Calculated properties

formula, space group, functional, volumetric mass density [g/cc]
Y₅V₂O₁₂, C2/m, r²SCAN+U, 5.09